Simulation summary

| Formula | Symmetry | System | Method | Remark | Result |
|---|---|---|---|---|---|
| an N vacancy with added F near the interface of Si3N4 on the polar faces of GaN | - | 1.4 Å into the GaN from interface 1, the Ga face, (0001), of GaN against Si3N4 | r2SCAN | one site in one model; not checked against measurements | reaction energy ΔE of passivation by atom exchange with F₂ molecules, for a Fermi level in the middle of the GaN band gap (ΔE < 0 if exothermic) -4.23 eV; defect passivation reaction energy from HF evolving 1/2 H₂, exothermic negative, E_F at midgap of GaN -1.42 eV |
| interstitial B at the coincidence interface of C54 TiSi2(001) with N-terminated wurtzite AlN(000-1) | - | most stable interstitial site, one solute atom per 0.79 nm², matched at 4:9 surface cells, rotated by 0.1°, AlN strained by 2.5% and 1.9%, with a the shortest axis and c the longest | r2SCAN | not checked against measurements; an idealized interface, with no sites tried inside the AlN | segregation energy relative to an interstitial site in bulk TiSi₂ (negative = favourable) -1.97 eV |
| (101) face of alpha-cristobalite SiO₂ carrying 4.9 hydroxyls per square nanometre as single silanols | - | surface O atom (bonded to Si, and to Ge of the adsorbate; 0.1 Å above the adsorbate-free surface's top heavy atom) beside the adsorbed product of the step O-Ge(OEt)3* + Sb(SiMe3)3 → O-Ge(OEt)2(Sb(SiMe3)2)* + SiMe3(OEt) (earlier: Ge(OEt)4 binds at O-H and loses OEt as EtOH), surface coverage 0.61 nm⁻² | PBEsol ΔSCF on r2SCAN+rVV10 geometries | its lab check passed, but had no case like this; the product may have lower forms; less sure, as electrons probably drifted into a level that the hole pulls down | O 1s BE (vs. E_vac of the adsorbate-free surface, one-point calibration to experiment) 537.26 eV; O 1s chemical shift referenced to the substrate's own O 1s line -0.68 eV |
| amorphous InGaZnO4 | - | O atom (bonded to 1 In, 1 Ga and 1 Zn; 3.09 Å from the defect) at an O vacancy holding one H (charge -1; as H on metal; the missing O was bonded to 2 Ga and 1 Zn; nearest metals Ga at 1.4 Å, Zn at 1.9 Å, Ga at 2.3 Å, Ga at 3.0 Å and Zn at 3.4 Å) | HSE06 on r2SCAN geometries | such values missed their lab check; a learned potential made the glass; it may ionize in a larger cell; metals trap two of the electrons, and in HSE06 such forms are almost never as stable as charge +1 | ¹⁷O quadrupolar coupling constant C_Q 4.13 MHz |
| gaseous RhH(acac)F | - | acac: acetylacetonate | ωB97X-D3(BJ) | - | electric dipole magnitude 6.35 D |
| amorphous multicomponent oxide with In, Ga and Zn cations in a mole ratio of 2:3:1 | - | O atom (bonded to 2 In and 1 Ga; 3.81 Å from the defect) at an O vacancy holding two H (charge +2; as one H on metal and a hydroxyl; the missing O was bonded to 1 In and 2 Ga; nearest metals Ga at 1.8 Å, In at 2.2 Å, Ga at 2.5 Å, Ga at 3.4 Å and Ga at 3.8 Å) | r2SCAN | not checked against measurements; a learned potential made the glass; without the cell's charged background, about 0.2 eV higher per unit of positive charge; with the core hole its sign may differ | initial-state chemical shift of the O 1s binding energy from its mean in the defect-free film -0.24 eV; ΔE_B(O 1s, initial state) with respect to the same site in the defect-free cell 0.22 eV |
| Si(100)-(2×1), with one F on each dimer atom | - | C atom (in C4F5; bonded to 2 C, and to Si of the surface) of reacted hexafluorobutadiene (split into C4F5 (on Si) and F (on Si)), coverage 0.85 per nm² | PBEsol ΔSCF on r2SCAN+rVV10 geometries | not checked against measurements; other products may be lower | C 1s CLS vs. gaseous C₄F₆ (C bonded to 2 C and F) -3.31 eV |
| amorphous multicomponent oxide with In, Ga and Zn cations in a mole ratio of 1:3:2 | - | O atom (bonded to 1 In and 2 Ga at 1.84 to 2.18 Å), defect-free, melt-quenched sample 6 | HSE06 on r2SCAN geometries | such values missed their lab check; a learned potential made the glass | ¹⁷O quadrupolar coupling constant C_Q -3.77 MHz |
| o-HfO₂ | Pca2₁ | Mg substituting for Hf, charge -1, spin 1/2, about C1 symmetry, nucleus: O with 2 Hf at 1.99 to 2.07 Å and 1 Mg at 2.15 Å, 2.67 Å from the atom with the most spin | HSE06 | this charge is never the stable one; the electron may be partly the host's own | ¹⁷O A-tensor eigenvalue of smallest magnitude 0.08 MHz; oxygen-17 hyperfine interaction tensor eigenvalue with the middle absolute value 0.29 MHz; principal component of A(¹⁷O) with the largest absolute value -19.0 MHz; core-polarisation term of the isotropic ¹⁷O HFCC 5.15 MHz |
| h-BN | - | N-on-B antisite defect paired with a vacant B site, at the measured lattice, charge 0, spin 1/2, about Cs symmetry, nucleus: N with 2 B at 1.39 Å, with the most spin | HSE06 | - | PAW-sphere p spin population of the atom 0.356 electrons |
| InAl3P4 | P-43m | interstitial Ti, an ordered alloy | HSE06 | a lower state may be missing; this method missed its lab check on levels | FWHM at 300 K of the luminescence from electron capture by a centre of charge +2 0.23 eV |
| orthorhombic TiSi₂ (titanium silicide) | Fddd | magnesium atoms randomly occupying titanium lattice sites, defect-to-lattice-site ratio 6.2:100, corresponding to 19% of the titanium positions | PBEsol | - | DOS at E_F 0.39 states/(eV atom) |
| In-Zn-O in the amorphous phase (In:Zn at. ratio 5:1) | - | O atom (bonded to 4 In; 3.63 Å from the defect) at an O vacancy holding two H (charge +2; as one H on metal and a hydroxyl; the missing O was bonded to 3 In; nearest metals In at 2.0 Å, In at 2.3 Å, In at 2.7 Å, Zn at 2.8 Å and In at 3.5 Å) | LAK on r2SCAN geometries | such values missed their lab check; a learned potential made the glass | ¹⁷O quadrupolar coupling constant C_Q 2.42 MHz |
| gaseous RhCp(CO)(N2) | - | name: carbonyl(cyclopentadienyl)(dinitrogen)rhodium | G0W0@ωB97X-D3(BJ)//ωB97X-D3(BJ) | not checked against measurements | vertical ionization energy from occupied level 19 (counted from the HOMO, degenerate levels as one) 34.1 eV; vertical ionization energy from occupied level 20 (counted from the HOMO, degenerate levels as one) 34.5 eV |
| reaction Al(CH3CH(CH2)CH3)2(dmap)* → Al(CH3CH(CH2)CH3)(dmap)* + CH3CH(CH2)CH3* on Al/Cu-terminated η2-CuAl(001) (axes b < c < a) | - | dmap: 1-dimethylamino-2-propoxide | harmonic transition-state theory on optB88-vdW//rev-vdW-DF2 | the same calculation in rev-vdW-DF2 missed its lab check on barriers | base-10 logarithm of the forward reaction rate constant in s⁻¹ at 200 °C 9.7; base-10 logarithm of the forward reaction rate constant in s⁻¹ at 300 °C 10.2; base-10 logarithm of the forward reaction rate constant in s⁻¹ at 400 °C 10.6; log10 of the reverse rate constant in s⁻¹ at 300 °C, per site at unit coverages 6.5; log10 of the reactive sticking probability at 300 °C 0.0 |
| Si₀.₅Ge₀.₅(100) surface with OH on the dimer Si and H on the dimer Ge, in a zigzag pattern along each row | - | band of the bend of OH bonded to Si (mixed with the Si-O stretch of OH bonded to Si; motion of the slab's own bonds; 2 modes per cell) at the reacting site after the step O-H* + MoO2Cl2 → O-MoO2Cl* + HCl, computational cell 1.2 nm² in area | PBEsol | one random arrangement of the alloy; the product may have lower forms | ω_harm (intensity-weighted mean) 922 1/cm |
| isolated Bi adatom at a close-packed step edge of V(110) | - | - | r2SCAN+rVV10 | this method missed its lab check on metal adatoms; the adatom is metastable, as it's lower once it enters or rearranges the surface | adsorption energy at the base of the step, with respect to an isolated atom (negative means binding) -4.630 eV |
| α-Al2O3 | R-3c | Be on Al's site, charge +2, spin 3/2, about C3 symmetry, nucleus: Al with 6 O at 1.85 to 1.97 Å, 3.41 Å from the atom with the most spin, mean of 3 alike | HSE06 | the isotropic part lacks core polarization | aluminum-27 A-tensor principal value closest to zero -1.22 MHz; intermediate-magnitude principal value of the ²⁷Al hyperfine tensor -1.77 MHz; largest-magnitude principal component of A(²⁷Al) -1.91 MHz |
| Hf-O bond breaking in the cluster Hf(OH)₃-OTi(OH)₃, modelling doped or mixed HfO₂, by H₂O₂ in aqueous solution, the O-O bond of H₂O₂ kept intact | - | 3 extra explicit H2O, [etchant] = 1 M, incoming ligand coordinates to the metal first | PBE0-D3(BJ)/SMD//B3LYP-D4 | this method missed its lab check; includes the metal's uptake of water; the metal may hold too few waters; forms with a further bridge, which can be much lower, were left out | ΔG of INT3 vs. separated reactants (bond intact, new ligand other than H2O on the metal, 25 °C) -29.7 kJ mol⁻¹; G(TS4) − G(separated reactants) for Hf-O cleavage at 25 °C 3.8 kJ mol⁻¹; ΔG(separated reactants → product complex) at 25 °C -23.6 kJ mol⁻¹ |
| rock-salt ZnS doped with 50 at.% Mg (cation basis) | - | fully relaxed, single Zn₂₄Mg₂₄S₄₈ SQS | r2SCAN+rVV10 | not checked against measurements | unit-cell parameter a 5.119 Å |
| dissociation of Mo(NH₃)I₃* into MoI₃* and NH₃* on Mo/N-terminated β-Mo₂N(001) | - | - | rev-vdW-DF2 | this method missed its lab check; close to its periodic image, so may depend on the cell's size; no saddle, as the path falls straight to the products; further bonds break past the saddle | E_max(proposed path) − E(adsorbed reactant) 0.20 eV |
| Ga-Zn-O in the amorphous phase (Ga:Zn at. ratio 1:5) | - | O atom (bonded to 1 Ga and 2 Zn; 2.91 Å from the defect) at an O vacancy (charge +2; the missing O was bonded to 1 Ga and 2 Zn; nearest metals Ga at 1.8 Å, Zn at 2.1 Å, Zn at 2.5 Å, Zn at 3.2 Å and Zn at 3.6 Å) | LAK on r2SCAN geometries | such values missed their lab check; a learned potential made the glass | ¹⁷O quadrupolar coupling constant C_Q 4.14 MHz |
| orthorhombic RhSi (rhodium silicide) | Pnma | Re impurity, element-rich limits at μ_i = μ_i(pure element) or where a vacancy formation energy reaches zero, other compounds neglected | r2SCAN | not checked against measurements | activation energy for interstitial diffusion at equilibrium under Rh-rich conditions, referenced to the most stable site 3.80 eV; activation energy for interstitial diffusion at equilibrium under Si-rich conditions, referenced to the most stable site 5.49 eV |
| cubic ordered In₀.₂₅Al₀.₇₅As | P4̄3m | Pd interstitial, chemically ordered alloy | DD-RSH-CAM | a lower state may be missing; less sure for a partly filled d or f shell; this method missed its lab check | (0/1+) defect level above the top of the valence band 0.17 eV; (0/1+) defect level below the bottom of the conduction band 2.08 eV |